Simulation summary

With r2SCAN, we obtain for Zn2SnO4 (P4122) doped to 1.5×10²¹ cm⁻³ with H on the O sublattice (3.12% of sites) (periodic array of neutral dopants, site beside 3 Zn and 1 Sn, at the undoped r2SCAN lattice, site symmetry 1) (remark: not checked against measurements) an average first-shell distance around hydrogen of 2.194 angstrom, a shortest H nearest-neighbor distance of 1.866 angstrom, a maximum nearest-neighbour distance of H of 2.555 angstrom, a magnitude of the H off-centring from the lattice site of 0.30 angstrom, a mean undoped-host bond length at the substitution site of 2.042 angstrom and an average linear lattice strain if the cell were allowed to relax of 0.255 %.